With PBEsol, we obtain for LuCuNCl (P3m1) (remark: without LO-TO splitting) a highest-frequency Γ mode without LO–TO splitting of 637 cm⁻¹.
With LDA, we obtain for wurtzite InSb a minimum optical phonon frequency ω_min at the Γ point (imaginary modes negative) of 29.23 cm⁻¹.
Calculations on rhombohedral Li2 Nb1 S6 Ta1 (R3) (ε_biax = -2% in the (0001) plane) with rSCAN yield a calculated minimum vertical band gap of 1.053 eV.
Calculations on Na2Si2Se5 (Cmcm) (-2.25% biaxial strain in the (100) plane, other dimensions held) with PBEsol yield an average nearest-neighbour interatomic distance of 2.404 Å, a shortest Na–neighbor distance in the first coordination shell of 2.917 Å and a longest Na bond length in the first coordination shell of 3.090 Å.
With PET-OMAD-S+D3(BJ) (machine-learned potential), we obtain for rhombohedral In1 S3 Sc3 Se3 (R3m) an incompressibility of 48 GPa.
With PBEsol+D3, we obtain for a sheet of GeSnI4 an effective mass of electrons of 0.26 m_e.
With LDA, we obtain for trigonal Ge1 O8 Si2 Ti1 (P3m1) (at a pressure of 15 GPa) a calculated minimum vertical band gap of 4.778 eV.
With HSEsol, we obtain for InN (F-43m) a calculated minimum vertical band gap of 0.311 eV. In the lab, it shows a band gap of 0.61 eV (zincblende, direct).